| formula | system | method | remark | harmonic vibrational frequency of the O-H stretch [cm⁻¹] | O–H bond distance [Å] | QTAIM charge of H [e] |
|---|---|---|---|---|---|---|
| H_i defect in amorphous In-Si-Zn oxide, cation ratio In:Si:Zn = 3:1:2 | charge state -1, H forms a hydroxyl on an O with two Zn neighbours (2.01, 2.03 Å) and one In (2.28 Å), nearest other O 1.79 Å from H | r2SCAN meta-GGA | a learned potential made the glass; this method's wavenumbers just missed their lab check | 3474 | 0.977 | 0.59 |
| H_i defect in amorphous In-W-Zn oxide, cation ratio In:W:Zn = 3:1:2 | charge -1, hydroxyl configuration, O coordinated to W at 2.15 Å and In at 2.19 Å, second-nearest O to H at 2.1 Å | r2SCAN meta-GGA | a learned potential made the glass; this method's wavenumbers just missed their lab check | 3567 | 0.975 | 0.60 |
| interstitial H in amorphous In-Hf oxide (In:Hf = 5:1) | charge +1, as a hydroxyl whose O is bonded to In at 2.14 Å, In at 2.22 Å, In at 2.32 Å, with the next O 2.33 Å from H | r2SCAN meta-GGA | a learned potential made the glass; this method's wavenumbers just missed their lab check | 3695 | 0.967 | 0.58 |
| H_i defect in amorphous Al-Sn-Zn oxide, cation ratio Al:Sn:Zn = 1:2:4 | charge -1, hydroxyl configuration, O coordinated to Al at 1.92 Å and Zn at 1.97 Å, second-nearest O to H at 1.66 Å | r2SCAN meta-GGA | a learned potential made the glass; this method's wavenumbers just missed their lab check | 3291 | 0.983 | 0.60 |